First-principles data

Hf4Ni (Ibam) / PET-OMat-S (machine-learned potential) / atomic volume: 20 Å³ per atom
NaTl₂TaSe₄ (I4̄2m, #121) / rVV10 (remark: doubtful: it includes the strain energy of another functional's geometry) / formation energy: -0.7 eV/atom
BaSn₃O₄ (P6̄2c, #190) / GGA-PBEsol / compression modulus: 42 GPa
Hf3ZrC2 (Pm), +2% uniaxial strain along [010] / r²SCAN / length of lattice vector a: 5.551 angstrom / cell parameter along the b axis: 3.357 angstrom / c-axis lattice parameter: 5.676 angstrom / ρ: 10.79 g/cc / mean distance to the closest neighbouring atom: 2.255 angstrom / shortest Zr–neighbor distance in the first coordination shell: 2.300 angstrom